Simulation summary

InGaZnO$_{4}$ in a low-density amorphous state at 5.24 g/cm³, O atom (bonded to 2 In and 2 Zn; 3.74 Å from the defect) at an O vacancy holding two H (charge 0; as two H on metals; the missing O was bonded to 2 In and 2 Zn; nearest metals In at 1.9 Å, In at 2.2 Å, Zn at 2.3 Å, Zn at 2.3 Å and Ga at 3.4 Å) by DFT (r2SCAN) (remark: not checked against measurements; a learned potential made the glass; with the core hole its sign may differ) → initial-state ΔBE(O 1s) vs. the O mean in the defect-free film -0.27 eV, initial-state O 1s core-level binding energy shift relative to the same atom in the defect-free structure 0.03 eV